DFT-r2SCAN gives the (111) surface of Nb6PdGa (space group Pm-3) (remark: on (111), with the saddle 1.97 eV below the gas) a kinetic barrier to dissociative adsorption of N2 gas with the r2SCAN meta-GGA of 0.00 eV.

r2SCAN+U gives rock-salt MnO (space group Fm-3m) a highest magnetic moment on any atom of 4.25 Bohr magnetons, a magnetisation μ0M of 0.00 T and an energy of the lowest non-ferromagnetic order relative to the ferromagnetic state of -71 meV per magnetic atom. Experiment gives MnO (Fm-3m) an ordered moment of 5 μB (for Mn, neutron diffraction).

RPBE predicts that the (112) surface of Ni3Cu (space group I4/mmm) has a RPBE ΔE_ads(*H) of -0.43 eV, a CH3 adsorption energy (RPBE) of 0.80 eV and a ΔE_H* − ΔE_CH3* from RPBE of -1.23 eV.

RPA, on RPBE's structures predicts that a ThIr3(111) slab (space group No. 221) has a CO adsorption energy (RPA) of -1.89 eV.